{"compound": "rutile TiO2 supercell (8 formula units) containing 1 oxygen vacancy and 2 Al substituting for Ti", "system": "lowest arrangement found, (110) film clamped to the lattice of MoO2, space group P1, the ideal rutile cell's axes a ≤ b", "method": "DFT-LDA", "remark": "the same calculation in PBEsol on the r2SCAN+rVV10 structure missed its lab check", "electronic contribution to the permittivity along a": 5.33, "ε^∞_bb": 5.30, "high-frequency dielectric constant along c": 6.49}
{"compound": "5-layer stack of WS2 in AbA BcB CbC BaB AcA stacking", "system": "sites lettered from the bottom, anions in capitals", "method": "r2SCAN+rVV10", "unit-cell parameter frozen at the single-layer value [Å]": 3.173}